Computed values

## cubic BiTa7 (Pm-3, no. 200)
DFT (r2SCAN) results
volumetric mass density: 16.28 g/cm3
atomisation energy per atom: 7.19 eV atom⁻¹
DOS at the Fermi level: 0.451 per eV per atom

## orthorhombic BaIr3La5 (Pnma, no. 62)
DFT (r2SCAN) results
volumetric mass density: 7.42 g/cm3
energy relative to the most stable decomposition products: 9 meV per atom
atomisation energy per atom: 5.42 eV atom⁻¹
DOS at the Fermi level: 0.64 per eV per atom

## trigonal silica (SiO2) (P3121, no. 152)
r2SCAN+rVV10 results
volumetric mass density: 2.71 g/cm3
atomisation energy per atom: 6.56 eV atom⁻¹
expt.: density 2.648 g/cm³ (quartz, single crystal, 298 K), cohesive energy 1857 kJ/mol (α-quartz, 298 K, atomisation enthalpy at 25 °C)

## orthorhombic Ag3GeInO5 (Pna21, no. 33)
DFT (r2SCAN) results
volumetric mass density: 6.54 g/cm3
energy relative to the most stable decomposition products: 101 meV per atom
atomisation energy per atom: 3.90 eV atom⁻¹

## tetragonal Co2FeGa4 (P4/mmm, no. 123)
DFT (r2SCAN) results
volumetric mass density: 8.13 g/cm3
energy relative to the most stable decomposition products: 53 meV per atom
atomisation energy per atom: 3.78 eV atom⁻¹
DOS at the Fermi level: 0.29 per eV per atom

## monoclinic FeIn2Te4 (Cm, no. 8)
r2SCAN+rVV10 results
volumetric mass density: 5.63 g/cm3
energy relative to the most stable decomposition products: 56 meV per atom
atomisation energy per atom: 3.16 eV atom⁻¹

## orthorhombic In2SiTe5 (Imm2, no. 44)
r2SCAN+rVV10 results
volumetric mass density: 5.44 g/cm3
energy relative to the most stable decomposition products: 59 meV per atom
atomisation energy per atom: 3.09 eV atom⁻¹

## monoclinic Te3W2 (Cm, no. 8)
r2SCAN+rVV10 results
volumetric mass density: 9.95 g/cm3
energy relative to the most stable decomposition products: 58 meV per atom
atomisation energy per atom: 4.91 eV atom⁻¹
DOS at the Fermi level: 0.23 per eV per atom